Within SevenNet-0 (machine-learned potential), AuAg2Br3 (Cmcm, #63) (remark: doubtful: it relaxed to a cell whose proportions differ from the given one's by over 8%) is found to have a ΔEf of -0.32 eV atom⁻¹.